Task: estimate the VASP (HSE06 single points, Freysoldt) result for Sn-doped HfO₂ (polar phase, isolated dopant, Δμ(O) = −2 eV).
Answer: thermal trap depth (1st electron) 1.18 eV, photoionization energy of the first trapped electron 2.43 eV, U_eff -0.345 eV and E_bind 0.000 eV